Al₂MgNb₄O₁₀ (Pnnm, no. 58), temperature: 300 by Boltzmann equation in r2SCAN -> lattice thermal conductivity (κ_xx + κ_yy + κ_zz)/3 at room temperature (r2SCAN, BTE) 34.12 W m⁻¹ K⁻¹, r2SCAN BTE phonon thermal conductivity κ_ph in the direction of poorest heat conduction at room temperature 5.66 W m⁻¹ K⁻¹, max/min LTC anisotropy at room temperature (DFT-r2SCAN + BTE) 10.04, mean relative phonon linewidth at room temperature (BTE, r2SCAN) 0.59 %, wave-like tunneling fraction of the lattice thermal conductivity at room temperature from the Boltzmann transport equation with r2SCAN 1.04 %